Calculated properties

compound & space group & case & method & remark & result \\
\hline
Ir & Fm-3m & interstitial S at the 1/2⟨110⟩ 60° dislocation, Burgers vector 1/2⟨110⟩, line along ⟨110⟩, glide plane (111), one defect per 8.1 Å of line & PBEsol & the same calculation in r2SCAN missed its lab check in other metals & binding energy to the dislocation (positive = attractive) 3.66 eV \\
Ge (germanium) & No. 227 & H interstitial at the Lomer dislocation, Burgers vector 1/2⟨110⟩, line along ⟨110⟩, glide plane (001), core structure: 5/7 ring, one defect per 16.1 Å of line & r2SCAN & this method missed its lab check in Si; the clean dislocation would itself be charged; the crystal between the cell's cores is strongly sheared & binding energy of the defect to the dislocation, positive for attraction, Fermi level 12% of the way from VBM to CBM, charge state 0 at the core vs +1 in the bulk 0.71 eV \\
GaAs (gallium arsenide) & No. 216 & As-core 90° Shockley partial with As on the Ga site,, Burgers vector 1/6⟨112⟩, line along ⟨110⟩, glide plane (111), core structure: glide set, with the double-period reconstruction, one defect per 16.0 Å of line & r2SCAN & this method missed its lab check in Si; includes the potential of a charged line, which depends on the cell & binding energy to the dislocation (positive = attractive) for a mid-gap Fermi level, charge state -2 at the core and +1 in the bulk 1.22 eV \\
SiC & P63mc & B on Si's site at the C core of the basal 30° Shockley partial, 4H polytype, Burgers vector 1/3⟨1-100⟩, line along ⟨11-20⟩, glide plane (0001), core structure: glide set, with its core atoms paired along the line, one defect per 12.3 Å of line & HSE06 on r²SCAN geometries & the same calculation in r2SCAN missed its lab check in Si & binding energy to the dislocation (positive = attractive) at a Fermi level 0.46 eV above the VBM 0.83 eV; binding energy to the dislocation (positive = attractive) at a Fermi level 2.39 eV above the VBM 0.26 eV \\